Simulation summary

formula	symmetry	case	method	CO adsorption energy (HSE06) [eV]
scheelite-type ThGeO4	-	(001) slab	the study of adsorption in HSE06 (starting from r2SCAN's structures)	-0.29
CdZn2Te3	Cc	(010) surface	the study of adsorption in HSE06 (starting from r2SCAN+rVV10's structures)	-0.17
A15 Mo3Ge	-	(100) slab	the study of adsorption in HSE06 (starting from r2SCAN's structures)	-1.833
ordered Mg0.25Zn0.75O	Cm, No. 8	(010) slab	the study of adsorption in HSE06 (starting from r2SCAN's structures)	-0.44
Hg2In2S	R-3m, No. 166	(01-15) slab	the study of adsorption in HSE06 (starting from r2SCAN+rVV10's structures)	0.00
ordered Ge0.125Si0.875	P-43m, No. 215	(100) slab	the study of adsorption in HSE06 (starting from r2SCAN's structures)	-0.85
Sb2Se2S	R-3m, No. 166	(0001) slab	the study of adsorption in HSE06 (starting from r2SCAN+rVV10's structures)	0.01
Bi3O2S3	I4/mmm	(001) surface	the study of adsorption in HSE06 (starting from r2SCAN+rVV10's structures)	-0.06
Li2PdBr4	C2/m	(20-1) surface	the study of adsorption in HSE06 (starting from r2SCAN+rVV10's structures)	-0.171
CuPt-ordered In0.5Ga0.5P	-	(11-20) slab	the study of adsorption in HSE06 (starting from r2SCAN's structures)	-0.23
Mg2CdTe3	Cc, No. 9	(010) slab	the study of adsorption in HSE06 (starting from r2SCAN+rVV10's structures)	-0.37
La2Rh3Ga	R-3m, No. 166	(0001) slab	the study of adsorption in HSE06 (starting from r2SCAN's structures)	-2.64
SbAsSe3	Pnma	(001) surface, slab: large	the study of adsorption in HSE06 (starting from r2SCAN+rVV10's structures)	-0.01
ZrGeO4	I41/a, No. 88	(101) slab, slab: large	the study of adsorption in HSE06 (starting from r2SCAN's structures)	-0.47
ordered MgTe0.75Se0.25	P-4m2, No. 115	(114) slab	the study of adsorption in HSE06 (starting from r2SCAN+rVV10's structures)	-0.40
AgIn3As2S2	P-4m2, No. 115	(001) slab	the study of adsorption in HSE06 (starting from r2SCAN+rVV10's structures)	-0.06
zinc-blende Ge0.5Si0.5	-	(110) slab	the study of adsorption in HSE06 (starting from r2SCAN's structures)	-0.88
CdSnGeAsP	P1	(001) surface	the study of adsorption in HSE06 (starting from r2SCAN+rVV10's structures)	-0.20
KPaO3	Pm-3m, No. 221	(100) slab	the study of adsorption in HSE06 (starting from r2SCAN's structures)	-0.27
MoCl3	P-31c, No. 163	(0001) slab	the study of adsorption in HSE06 (starting from r2SCAN's structures)	0.00
K3GeTe3	C2/c, No. 15	(010) slab	the study of adsorption in HSE06 (starting from r2SCAN+rVV10's structures)	-0.14
Cs2SiCl6	Fm-3m, No. 225	(111) slab	the study of adsorption in HSE06 (starting from r2SCAN+rVV10's structures)	-0.06